First-principles data

regular Si-Si bond near the SiO2/relaxed Si0.75Ge0.25(001) interface, 0.5 Å into the Si0.75Ge0.25 from interface 1, at a site bonded to 1 Ge + 1 O + 2 Si by HSE06 hybrid DFT (remark: one site in one model; shallow levels aren't counted) → stable charge across the gap of Si0.75Ge0.25 0.00 e